{"formula": "Sr3Ca3GeO8", "sg": "C2/m", "xc": "PBEsol", "static dielectric constant": 17.2}
{"formula": "CaBiAsO6", "sg": "P312", "xc": "LDA", "static dielectric constant": 11.7}
{"formula": "zinc-blende AlP", "case": "(111) biaxial strain, ε = +1.5%", "expt.": "unstrained AlP (F-43m): static permittivity = 9.8 (300 K)", "xc": "r2SCAN", "static dielectric constant": 9.6}
{"formula": "K2PdSe2", "sg": "Cmc21", "xc": "PBEsol", "static dielectric constant": 10.2}
{"formula": "Ba2Cu2Cd2S5", "sg": "C2/m", "case": "uniaxial [001] strain of -1%", "xc": "PBEsol", "remark": "doubtful", "static dielectric constant": 16.2}
{"formula": "K2Li2TiSe4", "sg": "C222", "case": "[100]–[001] shear strain: +0.75%", "xc": "PBEsol", "static dielectric constant": 11.5}
{"formula": "Ba2La2O2SeS2", "sg": "C2/m", "xc": "r2SCAN", "static dielectric constant": 15.6}
{"formula": "CaNbNO2", "sg": "P4mm", "xc": "r2SCAN", "static dielectric constant": 18.4}
{"formula": "CsAgF2", "sg": "R-3m", "case": "on the lattice of RbAgF2", "xc": "PBEsol", "static dielectric constant": 4.0}
{"formula": "Fr2K2OCl2", "sg": "I4/mmm", "xc": "PBEsol", "remark": "doubtful", "static dielectric constant": 9.8}
{"formula": "defect chalcopyrite CdAl2Se4", "xc": "r2SCAN", "static dielectric constant": 8.4}
{"formula": "Mg2HfTiO6", "sg": "R3", "case": "uniaxial [0001] strain of +1.5%", "xc": "r2SCAN", "static dielectric constant": 20.7}
{"formula": "CsPbO6I", "sg": "P312", "case": "at p = 5 GPa", "xc": "r2SCAN", "static dielectric constant": 7.7}
{"formula": "chalcopyrite MgSiP2", "case": "[100]–[001] shear strain: +1.5%", "xc": "PBEsol", "remark": "doubtful", "static dielectric constant": 11.4}
{"formula": "Ca4H6BrCl", "sg": "C2/m", "xc": "r2SCAN+D3(BJ)", "static dielectric constant": 12.6}
{"formula": "Ba2MgCdZn2Se6", "sg": "C2/m", "xc": "PBEsol", "static dielectric constant": 16.0}
{"formula": "ScPS2Se2", "sg": "C2", "xc": "PBEsol", "remark": "doubtful", "static dielectric constant": 14.8}
{"formula": "K2AlGaS4", "sg": "C2", "xc": "PBEsol", "static dielectric constant": 7.9}
{"formula": "Sc2S3", "sg": "R-3c", "case": "(11-20) biaxial strain, ε = -0.8%", "xc": "r2SCAN", "static dielectric constant": 20.1}
{"formula": "MgIn2SiO6", "sg": "R3", "xc": "PBEsol", "static dielectric constant": 12.9}
{"formula": "RbKLi2Se2", "sg": "P4mm", "xc": "LDA", "static dielectric constant": 8.2}
{"formula": "YScIn2N4", "sg": "C2/m", "xc": "PBEsol", "static dielectric constant": 48.5}
{"formula": "NaScRuH6", "sg": "F-43m", "xc": "r2SCAN", "static dielectric constant": 18.0}
{"formula": "SrTiO3", "sg": "R-3", "case": "(10-10) biaxial strain, ε = -1.5%", "expt.": "unstrained SrTiO3 (cubic, Pm-3m): static permittivity = 300", "xc": "PBEsol", "static dielectric constant": 16.5}